Calculated properties

With a mean-field microkinetic model on RPBE//rev-vdW-DF2 (worse than guessing on published processes), we obtain for thermal ALD of NiSi on Ni/Si-terminated NiSi(010) (axes b < a < c) from NiCl2, then Si3H8 (doses: 10 Pa for 2 s then 100 Pa for 10 s, with 5 s purges) (remark: this model missed its lab check; growth may be false or begin too cold, as the functionals may put it too far downhill; growth from the precursor alone may be false; some by-products' volatility is assumed; saturation is unsure, as dense layers rebuild the surface; self-limited growth; the amount may depend on the film's assumed reach) a net Ni deposition per ALD cycle at 100 °C of 13 atoms/nm², a net Si deposition per ALD cycle at 100 °C of 12 atoms/nm², a net Ni deposition per ALD cycle at 200 °C of 12 atoms/nm², a net Si deposition per ALD cycle at 200 °C of 12 atoms/nm², a net Ni deposition per ALD cycle at 300 °C of 13 atoms/nm² and a net Si deposition per ALD cycle at 300 °C of 13 atoms/nm². Calculations on interstitially incorporated C close to where the Al2O3 film meets the 4H-SiC(0001) substrate (4.0 Å inside the a-Al2O3 layer from interface 2, the (000-1) C face of 4H-SiC, (1 Al, 2 O) bonding in the +2 charge state, 5 Al in the -4 charge state) with r²SCAN (remark: one site in one model; shallow levels aren't counted; includes a wider rearrangement of the stack; the defect moves or rebonds away from this site; its depth differs with its charge) yield a stable charge state q at E_F = E_V (4H-SiC) of 2 e and an equilibrium charge state at E_F = E_C in 4H-SiC of -4 e. Calculations on an O atom (neighbours Ga at 1.87 Å (which has 4 O), Zn at 2.06 Å (5 O), In at 2.15 Å (4 O), Zn at 2.34 Å (3 O); 2.36 Å from the defect) at an O vacancy with one H 2.9 Å away (charge -1; as H on metal; the missing O was bonded to 2 In and 2 Ga; the metals nearest to the vacant site are Zn at 0.9 Å, In at 2.2 Å, In at 2.4 Å, Ga at 2.6 Å and Zn at 3.4 Å) in a-In–Ga–Zn–O with cation ratio In:Ga:Zn = 2:3:1 with r²SCAN ΔSCF (remark: not checked against measurements; a learned potential made the glass; metals trap two of the electrons, and in HSE06 such forms are almost never as stable as charge +1; without the cell's charged background, about 0.2 eV higher per unit of positive charge) yield a core-electron binding energy shift ΔCEBE of O 1s from the O mean in the defect-free film of 0.07 eV. With ωB97X-D3(BJ), we obtain for the reactant adduct in the vapor-phase ligand-exchange step TiH3I + SiH4 → TiH4 + SiH3I (S = 0) a d(Ti–I) for the bond broken by the reaction of 2.55 Å, a MBO(Ti–I) for the bond broken during the reaction of 1.12, a d(Si–H) for the bond broken by the reaction of 1.55 Å, a MBO(Si–H) for the bond broken during the reaction of 0.70, a Ti-H bond distance (bond that forms during the reaction) of 1.98 Å and a titanium-hydrogen bond order from Mayer analysis for the bond that the reaction forms of 0.25. Calculations on a shorted metal-ferroelectric-metal structure of Pca2_1 HfO2(001) with Mo(110) as top and bottom electrodes (8 cation planes thick, bcc Mo strained to fit the film, abrupt single-domain model, polarization counted from cubic fluorite, with 1/2 O added for each outermost cation at its top interface, polarized toward the top interface) with LDA on r²SCAN+rVV10 geometries (remark: the same calculation in HSE06 missed its lab check) yield an n-type Schottky barrier with polarisation pointing away from the interface of 1.49 eV, an electron barrier Φ_e at the interface with positive bound polarization charge of 1.36 eV, a Φ_p (P pointing away from the interface) of 2.79 eV and a p-type Schottky barrier with polarisation pointing towards the interface of 2.92 eV. Calculations on a Cl atom (bonded to Hf; Cl-Hf 2.40 Å; one of 2 alike) of intact adsorbed HfCl4 on amorphous SiO2 bearing 2.1 trimethylsiloxy (OSiMe3) groups and 2.1 OH per nm² (areal coverage of 0.69 per square nanometer) with r²SCAN ΔSCF on r²SCAN+rVV10 geometries (remark: not checked against measurements; one small patch, and a learned potential made the glass; the surface is metastable, as it has a lower form) yield a Cl 2p3/2 core-level shift (CLS) from the line of Cl bound to Hf in gas-phase HfCl4 of -2.99 eV, a Cl 2p3/2 BE shift, initial-state part (reference: Cl bonded to Hf in gas-phase HfCl4) of -2.14 eV and a final-state relaxation contribution to the Cl 2p3/2 chemical shift from chlorine bonded to hafnium in the free HfCl4 molecule of -0.85 eV. With DD-PBE0 on HSE06 geometries, we obtain for Sc incorporated on the Zr sublattice complexed with Ta incorporated on the Zr sublattice (Sc(Zr)–Ta(Zr)) in m-zirconia (charge -1, spin 1/2, about C1 symmetry, nucleus: Ta with 7 O at 2.02 to 2.24 Å, part of the defect and with the most spin) a net spin within the atom's Voronoi cell of 0.635 electrons. Calculations on an H on metal at an O vacancy holding one H (charge -1; with two electrons trapped on metals) in a-In–Ga–Zn–O with cation ratio In:Ga:Zn = 1:3:2 with LAK on r²SCAN geometries (remark: such values missed their lab check, which had only other elements; a learned potential made the glass; some sites may ionize in a larger cell; some sites aren't minima in HSE06; some sites include a lasting rearrangement of the glass; most sites are probably less stable than at charge +1) yield a site-averaged ²H NMR quadrupolar coupling magnitude C_Q (26 sites) of 0.069 MHz, a ²H nuclear quadrupole coupling constant C_Q (absolute value, minimum over 26 sites) of 0.038 MHz, a highest absolute value of C_Q(²H) across 26 sites of 0.090 MHz, a SD (1σ) of abs(C_Q) for ²H over 26 sites of 0.015 MHz, a magnitude of the ²H quadrupole coupling constant C_Q (e²qQ/h), mean of 6 sites bonded to 1 Ga of 0.080 MHz and a size of the quadrupole coupling C_Q of ²H, mean over the 9 sites where it's bonded to 1 Ga and 1 Zn of 0.071 MHz. Calculations on substitutional nitrogen (N_O) near the interface in an amorphous Al2O3-on-InGaZnO4 stack, both layers amorphous (2.6 Å deep in the a-Al2O3 layer measured from interface 2, bonded to 2 Al) with r²SCAN (remark: one site in one model; one charge is only metastable; the same calculation in HSE06 missed its lab check) yield a Fermi level above the amorphous InGaZnO4 VBM at which charge states 0 and -1 have equal formation energy of 1.84 eV. Calculations on Nb incorporated on the Sn sublattice complexed with a Sn vacancy defect (Nb(Sn)–Vac(Sn)) in rutile tin dioxide in P4_2/mnm (charge -2, spin 1/2, about C1 symmetry, nucleus: Sn with 6 O at 1.93 to 2.12 Å, 2.1 Å from the atom with the most spin) with PBEsol on HSE06 geometries (remark: the isotropic part lacks core polarization) yield an isotropic component of the tin-119 hyperfine tensor of 220 MHz and an anisotropic ¹¹⁹Sn hyperfine coupling constant b (A∥ = a + 2b) of 4.57 MHz. Calculations on the Rh(cyclo[CCHCHCHCH])(C2H4)2 surface species on (100)-oriented rhodium with rev-vdW-DF2 (remark: this method missed its lab check; an adsorbate's ring lies on the surface, and has nearly left its metal) yield a formation energy, ΔE_form, using solid Rh, CH4 gas and H2 gas as references of 6.88 eV. With HSE06, we obtain for Ir on Zn's site in wurtzite ZnO in P63mc (charge +2, spin 1/2, about Cs symmetry, nucleus: O with 4 Zn at 1.94 to 1.98 Å, 3.93 Å from the atom with the most spin) (remark: sensitive to the k-mesh; rough, as it's sensitive to the k-mesh) a ¹⁷O isotropic hyperfine coupling constant of -3.56 MHz and an A_dip(¹⁷O) (A∥ = A_iso + 2A_dip) of -1.12 MHz. With r²SCAN with HSE06 band edges, we obtain for B incorporated on the O sublattice (B(O)) in rhombohedral lanthanum aluminate in R-3c (remark: r2SCAN misplaces the host's 4f levels; the host's gap may be too narrow) a (3-/2-) charge transition level above the VBM of 4.82 eV and a (3-/2-) charge transition level below the CBM of 0.50 eV. With PBEsol ΔSCF on r²SCAN+rVV10 geometries, we obtain for a C atom (bonded to F and 2 C, and to Ga of the surface; one of 2 alike) of intact adsorbed hexafluorobutadiene on clean (10-10)-oriented GaN surface (areal coverage of 1.01 per square nanometer) (remark: its lab check passed, but had no case like this) a binding energy E_b of the carbon 1s level with respect to the vacuum level of the surface without adsorbates (calibrated to one measured line) of 291.09 eV. Calculations on Mg substituting for Ga at the P core of the Lomer edge dislocation in GaP (gallium phosphide) in F-43m (Burgers vector 1/2⟨110⟩, line along ⟨110⟩, glide plane (001), core structure: 5/7 ring, one defect per 15.4 Å of line) with HSE06 on r²SCAN geometries (remark: not checked against measurements; the crystal between the cell's cores is strongly sheared) yield a most stable charge state at the dislocation core with the Fermi level at mid-gap of -1 e and a lowest-formation-energy charge state in the bulk crystal, E_F at midgap of -1 e. Calculations on the product complex (PC) for the ligand exchange WH3Br2(g) + SiH4(g) → WH4Br(g) + SiH3Br(g) (doublet spin state) with PW6B95-D3(BJ)//ωB97X-D3(BJ) (remark: not checked against measurements; strong spin-orbit coupling is left out) yield an enthalpy at 298 K with respect to the infinitely separated reactants of -23.3 kJ/mol. Calculations on tetragonal (P42/nmc) Hf0.5Zr0.5O2 with Ti on 12.5% of the cation sites (clamped to the polar phase's (001) plane at -2% biaxial strain, in its own lowest orientation, one quasi-random Hf14Zr14Ti4O64 cell) with r²SCAN+rVV10 (remark: this method missed its lab check; the tetragonal cell is distorted, and is tetragonal only on average) yield a mean static dielectric constant at fixed strain of 34.1, a through-thickness static dielectric constant κ at constant strain, for a film with its fourfold axis along the normal of 19.7, a lowest principal clamped static permittivity ε^S of 19.5, an intermediate principal value of the clamped static dielectric tensor of 34.7 and a largest principal static dielectric constant at fixed strain of 48.0. With r²SCAN, we obtain for an O atom (bonded to 2 Ga and 2 Zn; 3.00 Å from the defect) at an O vacancy holding one H (charge +1; as H on metal; the missing O was bonded to 1 Ga and 2 Zn; nearest metals Zn at 2.0 Å, Ga at 2.1 Å, Zn at 2.3 Å, Ga at 2.9 Å and Ga at 3.2 Å) in amorphous ternary oxide containing gallium and zinc in a mole ratio of 1 to 1 (remark: such values missed their lab check; a learned potential made the glass) a ¹⁷O NMR quadrupolar coupling parameter C_Q of -3.81 MHz and an EFG asymmetry parameter η of 0.18. Calculations on the third transition state in the aqueous cleavage of the Si-Ge bond of SiH(GeH3)(SiH3)-GeH3 (a cluster model of SiGe) by OH⁻ (3 further explicit waters, etchant at 1 mol/L, associative path; at this point: H transfer) with B3LYP-D4/C-PCM yield a length of the Si–Ge bond to the leaving group of 4.074 Å and an imaginary frequency magnitude of 1353 cm⁻¹. Calculations on the band of the antisymmetric Hf-O stretch of O bonded to three Hf (the 2nd highest in wavenumber of 3 such; one mode per cell) at the reacting site before the step O-H* + (O)2HfCl2* → (O)3HfCl* + HCl (earlier: HfCl4 binds at O-H and loses Cl as HCl, then the grafted group loses Cl as HCl to another O-H; one surface proton had also moved) on hydroxylated monoclinic HfO2(001), with 7.6 bridging OH per nm² (1.1 nm² cell) with rev-vdW-DF2 yield an average length of the bonds undergoing the stretching vibration of 2.045 Å. Calculations on a struck Mo lattice atom in MoS2 (molybdenum disulfide) (2H, 6-fold S-coordinated, 150 atoms at 0 K, r2SCAN+rVV10 cell, knock-on direction ~3° off [10-10], 65° off a bond direction, 1.4 Å miss distance to the Mo atom 2.8 Å downstream) with r²SCAN molecular dynamics (remark: not checked against measurements; run without spin, though a magnetic state lies lower) yield a stored energy of the relaxed damage for a recoil energy of 51.4 eV of 9.20 eV. With HSE06 on r²SCAN geometries, we obtain for an O atom (bonded to 2 In and 2 Zn; 3.92 Å from the defect) at an O vacancy (charge +2; the missing O was bonded to 4 In; nearest metals In at 1.8 Å, In at 2.4 Å, In at 2.9 Å, In at 3.0 Å and Zn at 3.2 Å) in amorphous ternary oxide containing indium and zinc in a mole ratio of 5 to 1 (remark: such values missed their lab check; a learned potential made the glass) a ¹⁷O NMR quadrupolar coupling parameter C_Q of 2.83 MHz. Calculations on an N atom (in H3N2; bonded to 2 H and N, and to Cu of the surface) of the adsorbed product of the step N2H4 → NHNH2* + H* (N2H4 dissociates at a bond to H) on clean (111) surface of copper (areal coverage of 1.14 per square nanometer) with r²SCAN on r²SCAN+rVV10 geometries (remark: the product may have lower forms) yield a Q_Bader of N (ground state) of -0.82 e, a Bader charge on N in the core-hole state, including the charge of the hole of -0.99 e and a Bader electron gain ΔN of the adsorbate in response to core ionization (overestimates the transferred charge) of 0.54. Calculations on V_O+H near the a-Al2O3/SnO(001) interface (1.1 angstroms inside the Al2O3 (amorphous) from interface 1) with r²SCAN+rVV10 (remark: one site in one model; a nearby site is lower; a lower state of another sort isn't counted; not checked against measurements) yield a binding energy of H relative to an interstitial H 4.9 Å into the amorphous Al2O3, E_F at the valence-band maximum of SnO (positive = bound) of 0.72 eV, a hydrogen binding energy relative to the interstitial 4.9 Å inside amorphous Al2O3, with the Fermi level at the middle of the SnO band gap (positive if bound) of 0.72 eV and a H binding energy (positive if bound) relative to interstitial H 4.9 Å into amorphous Al2O3, Fermi level at the CBM of SnO of 0.72 eV. With optB88-vdW//rev-vdW-DF2, we obtain for MoF6 adsorbed on Si-terminated tetragonal MoSi2(112) precovered with 6.5 Cl per nm² (1.24 nm² cell) (remark: the same calculation in rev-vdW-DF2 missed its lab check on clean surfaces; the surface itself rearranges; the layer rearranges into a higher form than its reference, and a lower one may exist; a ligand has nearly left the adsorbed molecule; may include a further rebuilding of the surface) a ΔΔE_ads vs. clean surface (positive = weaker binding) of 1.51 eV. Calculations on Si (silicon) in P6_3/mmc (hexagonal-diamond structure, in tension along [2-1-10], other stresses relaxed) with RPBE (remark: not checked against measurements) yield an engineering strain at the peak of the tensile stress–strain curve of 22.5 %. Calculations on thermal atomic layer deposition of Mo5Si3 on the silicon-terminated (110) surface of Mo5Si3 from Mo(N(CH3)2)4, SiH4 and H2 pulsed in that order (doses: 10 Pa for 2 s then 100 Pa for 10 s then 100 Pa for 10 s, with 5 s purges) with a mean-field microkinetic model on optB88-vdW//rev-vdW-DF2 (worse than guessing on published processes) (remark: this model missed its lab check; growth from the precursor alone may be false; the model has no sink for the precursor's carbon, so any that stays limits growth; no growth of Mo5Si3, with solid Si3N4 favoured; that may be false, as this functional puts deposition too far uphill; not yet steady) yield a net Mo deposition per ALD cycle at 200 °C of 0.13 atoms/nm² and a net Si deposition per ALD cycle at 200 °C of 0.26 atoms/nm². With r²SCAN, we obtain for an O atom (bonded to 1 Ga and 3 Zn at 1.87 to 2.45 Å) in amorphous ternary oxide containing gallium and zinc in a mole ratio of 1 to 2 (no defects, quench #5) (remark: such values missed their lab check; a learned potential made the glass) a ¹⁷O NMR quadrupolar coupling parameter C_Q of 2.96 MHz and an EFG asymmetry parameter η of 0.32. With HSE06, we obtain for W on Si's site near the interface of Si4O5N2 on Si(001) (1.4 Å into the amorphous Si4O5N2 from interface 2, at a site bonded to 1 N + 3 O) (remark: one site in one model) a net spin magnetic moment in charge state +1 of 1 μ_B, a closest-neighbor bond length of the W atom, to O, charge state +1 of 1.800 Å, an IAO charge on the tungsten atom (q = +1) of 1.75 e and a maximum on-site spin moment from Hirshfeld partitioning, on W, charge state +1 of 0.75 μ_B. Calculations on Ca on Al's site next to a vacancy of O in α-Al2O3 in R-3c (charge 0, spin 1/2, about C1 symmetry, nucleus: Al with 5 O at 1.76 to 1.98 Å, 3.79 Å from the atom with the most spin) with r²SCAN on HSE06 geometries (remark: the isotropic part lacks core polarization) yield an isotropic ²⁷Al HFCC of 31.4 MHz and a ²⁷Al dipolar hyperfine coupling b (A_∥ = a_iso + 2b) of 5.01 MHz. Calculations on the etch step (*N)2Si(OH)2 + H2O(g) → (*N)Si(OH)3 + *NH (H2O breaking the Si-N back bond; once the site has reacted with 1 H2O; the site also has a dative bond to *NH2) on β-Si3N4(0001) with 6.0 OH and 6.0 NH per nm² (1.50 nm² cell) with HSE06-D3(BJ)//r²SCAN+rVV10 (remark: r2SCAN+rVV10 missed its lab check on barriers; a higher saddle may lie on the way; includes the relief of any strain from the step before; the surface is metastable, as it has a lower form) yield an E_act (adsorbed reactants → TS) of 1.31 eV and a ΔE_TS vs. isolated reactants of 0.57 eV. Calculations on [Pb(C4H4O6)(H2O)] = [Pb(C4H3O6)(H2O)]⁻ + H⁺ in aqueous solution (ligand, in any protonation state: L-tartrate) with r²SCAN-D4/SMD//B3LYP-D4 with no outer waters and a literature proton hydration energy (remark: the same calculation in ωB97M-V/SMD missed its lab check; the method's mean absolute error on like measurements is 4.0 log units) yield a pK_a at 25 °C of 7.7.